tetragonal Ti5Te4 [I4/m], spin-unpolarized by r2SCAN+rVV10 -> shear modulus G 37.3 GPa, elastic modulus 96 GPa
V8Cr [I4/mmm] by r²SCAN -> atomic volume 13 Å3/atom
CaHfIr2 [P4/mmm] by GGA-PBEsol -> ρ_calc 13.79 g/cc, E_hull (compound itself excluded from the hull) 14 meV per atom, electronic DOS g(EF) 0.31 per eV per atom
orthorhombic BiCdNa [Pnma] by GGA-PBEsol -> shear modulus G 10 GPa, elastic modulus 28 GPa
monoclinic Ge3As2P [C2/m] by rev-vdW-DF2 -> ρ_calc 4.83 g/cc, E_hull (compound itself excluded from the hull) 4 meV per atom
BaPbSi2O6 [P21] by r²SCAN -> net spin moment 0.0 μB per atom
triclinic silver manganese phosphate (AgMnPO4) [P-1] by r2SCAN+U -> atomic volume 12 Å3/atom
La3Au7Ge4 [C2/m], (100) surface by r²SCAN (remark: on (100), with the saddle 0.03 eV below the gas) -> activation barrier Ea for dissociative adsorption of NH3(g) calculated with the r2SCAN functional 0.00 eV
tetragonal Ti2SiAs3 [P-4m2] by r²SCAN -> formation energy per atom -0.7 eV/atom
orthorhombic CrSmGeO5 [Pbam] by r2SCAN+U -> atomic volume 11 Å3/atom
(10-10)-oriented hexagonal Ga2CuAgO4 surface [P-6m2] by r2SCAN+rVV10 -> surface energy σ 1.1 J/m2
rhombohedral AlGaAsP [R3m], N_i center by r2SCAN, against HSE06's band edges -> EA − EV 1.50 eV, energy separation between the deepest defect level and the nearest band edge 0.60 eV